Task: estimate the DFT-PBE result for Lu4PN3 (Pm-3m) (remark: doubtful).
Answer: bulk modulus 137 GPa